With DFT (r2SCAN), we obtain for an O atom (bonded to 1 In and 2 Ga; 2.51 Å from the defect) at interstitial H (charge -1; as H on metal; nearest metals In at 1.8 Å, Ga at 2.2 Å, Ga at 2.7 Å, Zn at 3.1 Å and In at 3.1 Å) in amorphous multicomponent oxide with In, Ga and Zn cations in a mole ratio of 1:2:1 (remark: such values missed their lab check; a learned potential made the glass; usually not the lowest form at this charge) an electric quadrupole coupling constant C_Q of the O-17 nucleus of 4.46 MHz and an asymmetry ηQ of the quadrupole coupling tensor of 0.86.
With ωB97M-V/C-PCM//B3LYP-D4, we obtain for Si–O bond cleavage in SiF₃-OSi(OH)₃ (SiO₂ cluster model) by HF with HCl in aqueous solution (3 further explicit waters, etchant at 1 mol/L, its parts already together, associative path) (remark: this method missed its lab check) a Gibbs energy change ΔG for forming the prereaction complex from the separated reactants at 25 °C of 16.9 kJ/mol, a ΔG‡(TS1) vs. separated reactants (Si–F formation + H transfer, 25 °C) of 36.3 kJ/mol, a Gibbs free energy of the first intermediate (adduct) relative to the separated reactants at 25 °C of 27.1 kJ/mol, a free energy of the Si–O bond-forming/H-transfer transition state TS2 at 25 °C relative to the reactants at infinite separation of 41.5 kJ/mol, a Gibbs energy ΔG of the 2nd intermediate (addition complex) relative to the infinitely separated reactants at 25 °C of 35.2 kJ/mol and a Gibbs free energy change for forming the third intermediate (adduct) from the isolated reactants at 25 °C of 25.6 kJ/mol.